Calculated properties

1. PdPt2NiGe2 (11-20) (space group P3m1, #156), 4.0 Å slab: DFT (r2SCAN) work function φ 4.88 eV
2. TaPd2Au6 (space group C2/m), (001) surface, 12.2 Å film: MS-B86bl work function φ 4.79 eV
3. TaNi2Te2 (space group Pnma, #62), isolated sheet, 1 monolayer: r²SCAN+D3(BJ) work function φ 4.42 eV
4. Ta2Ge (100) (space group Pnma, #62), 6.8 Å slab: HSEsol work function φ 3.46 eV
5. Ni2AuAgSn4 (010) (space group C2/m, #12), 8.2 Å slab: DFT-PBEsol work function φ 4.58 eV
6. SrMg2Rh (11-20) (space group R3m, #160), 6.9 Å slab: r²SCAN+SOC work function φ 3.09 eV
7. VCr7 (100) (space group I4/mmm, #139), 6.0 Å slab: vdW-DF2 work function φ 5.09 eV
8. HfZrTa2Se8 (space group C2/m, #12), isolated sheet, thickness of 2 layers: DFT (r2SCAN) work function φ 5.00 eV
9. Ta6WC7 (100) (space group C2/m, #12), 9.8 Å slab: DFT (LDA) work function φ 4.15 eV
10. Pd4Au3, (001)-oriented film, slab thickness ca. 10 Å, Miller indices {110} in the underlying cubic lattice, Pt substitution at the outermost Pd positions: DFT (r2SCAN) work function φ 5.23 eV
11. Zr5Ru4Cu (110) (space group P4/mmm, #123), 9.1 Å slab: DFT (r2SCAN) work function φ 4.20 eV
12. Ru2PtAl3 (101) (space group P4/mmm, #123), 5.7 Å slab: r²SCAN+SOC work function φ 3.98 eV
13. MnFe3PtNi3 (space group Imm2), (010) surface, 9.0 Å film: HISS work function φ 4.13 eV
14. BaRuP (101) (space group P4/nmm, #129), 14.9 Å slab: vdW-DF3-opt2 work function φ 3.39 eV
15. Mn3Co4Ga (space group I4/mmm), (100) surface, 9.9 Å film: DFT (r2SCAN) work function φ 4.50 eV
16. MgBi2Te4, Pb at the Bi position (Pb_Bi) in a sheet, 1/8 substitution: DFT (r2SCAN) (remark: doubtful) work function φ 5.43 eV